compound; symmetry; case; theory; remark; result
alpha-BeCl2; Ibam; -; GW (G0W0@PBE); -; theoretical band gap 9.21 eV
L10 FeNi; -; uniaxial strain ε = -1% along [110]; PET-OMat-S (machine-learned potential); without LO-TO splitting; maximum zone-center phonon frequency (no LO-TO splitting) 285 cm⁻¹
GeBi2Sb2Te7; P-3m1; -; rev-vdW-DF2; -; E_f -0.16 eV per atom
AuInAsCl; P3m1; -; DFT-LDA; -; E_f -0.11 eV per atom
Ag3 Bi1 Se3; No. 161; -; AM05; -; theoretical band gap 0.60 eV
Ca1 O2 Zn1; No. 187; -; DFT (PBEsol); -; E_f -2.09 eV per atom
Al2 As1 Sb1; No. 21; uniaxial strain ε = -4.5% along [100]; DFT (PBE); -; "strain energy per atom 10.37 meV atom⁻¹; uniaxial tensile stress (negative in compression) -2.610 GPa"
Fe1 La2 O4; No. 64; -; PBE+U; -; magnetization M 0.00 μB/atom